Calculated properties

With DD-RSH-CAM, we obtain for a B-for-Al substitution in InAl7N8 (space group Cm) (ordered-alloy cell, site 4b, N coordination number 4, mean interatomic distance to these N atoms 1.89 Å) a distance from the B atom to its nearest neighbour, N (charge 0) of 1.61 Å and a displacement of the B atom from the lattice site (charge 0) of 0.04 Å.
Calculations on a B-for-Ta substitution in anosovite-type Ta3N5 (8f position, CN = 6 (N), average neighbour distance 2.09 Å) with DD-RSH-CAM (remark: this charge state isn't settled) yield a distance from the B atom to its nearest neighbour, N (charge +4) of 1.45 Å, a displacement of the B atom from the lattice site (charge +4) of 1.07 Å, a distance from the B atom to its nearest neighbour, N (charge -2) of 1.46 Å and a displacement of the B atom from the lattice site (charge -2) of 1.04 Å.
With DFT-HSE06, we obtain for a B-for-Si substitution in Si2CN4 (space group Aea2) a distance from the B atom to its nearest neighbour, N (charge 0) of 1.48 Å, a displacement of the B atom from the lattice site (charge 0) of 0.66 Å, a distance from the B atom to its nearest neighbour, N (charge -1) of 1.56 Å and a displacement of the B atom from the lattice site (charge -1) of 0.06 Å.
Calculations on B on N's site in beta-Si3N4 (space group P63/m) (on the 2c site with 3 Si neighbours at a mean 1.73 Å) with DD-RSH-CAM yield a distance from the B atom to its nearest neighbour, N (charge +2) of 1.58 Å, a displacement of the B atom from the lattice site (charge +2) of 0.87 Å, a distance from the B atom to its nearest neighbour, N (charge +1) of 1.67 Å, a displacement of the B atom from the lattice site (charge +1) of 0.76 Å, a distance from the B atom to its nearest neighbour, N (charge 0) of 1.76 Å and a displacement of the B atom from the lattice site (charge 0) of 0.66 Å.
With DFT-r2SCAN, we obtain for B at an interstitial site in α-GaN a distance from the B atom to its nearest neighbour, N (charge +3) of 1.51 Å, a distance from the B atom to its nearest neighbour, N (charge +1) of 1.28 Å, a distance from the B atom to its nearest neighbour, N (charge 0) of 1.32 Å and a distance from the B atom to its nearest neighbour, N (charge -1) of 1.39 Å.
Calculations on a B-for-Y substitution in YAl3N4 (space group Cm) (alloy with ordered site occupancies) with DFT-HSE06 yield a distance from the B atom to its nearest neighbour, N (charge +2) of 1.58 Å, a displacement of the B atom from the lattice site (charge +2) of 0.35 Å, a distance from the B atom to its nearest neighbour, N (charge 0) of 1.50 Å and a displacement of the B atom from the lattice site (charge 0) of 0.55 Å.
With DD-RSH-CAM, we obtain for a B-for-Sc substitution in ScAl7N8 (space group Cm) (alloy with ordered site occupancies) (remark: this charge state isn't settled) a distance from the B atom to its nearest neighbour, N (charge +2) of 1.51 Å, a displacement of the B atom from the lattice site (charge +2) of 0.54 Å, a distance from the B atom to its nearest neighbour, N (charge 0) of 1.66 Å and a displacement of the B atom from the lattice site (charge 0) of 0.06 Å.